At the PBEsol ΔSCF on r2SCAN+rVV10 geometries level, a W atom (in F4W; bonded to 4 F, and to Rh of the surface) of the adsorbed product of the step WF5* → WF4* + F* (earlier: WF6 dissociates at its bond to F) on bare Rh(111) (coverage 1.01 per nm²) (remark: not checked against measurements; the product may have lower forms; less sure for a transition metal in a compound) shows a W 4f7/2 BE shift from W with 6 bonded F neighbors in WF₆ vapor (WF of the adsorbate-free surface added) of -5.97 eV. At the HSE06 ΔSCF on r2SCAN+rVV10 geometries level, a W atom (in a molecule with no bond to the surface; bonded to 4 N) of intact adsorbed W(NtBu)2(NMe2)2 on α-cristobalite SiO2(101) with 2.4 OSiMe3 and 2.4 OH per nm² (coverage 0.61 per nm²) (remark: not checked against measurements; one of several forms of this termination; less sure for a transition metal in a compound) shows a core-level W 4f7/2 binding-energy shift (relative to W bonded to 4 N in gaseous W(NtBu)2(NMe2)2) of -0.65 eV.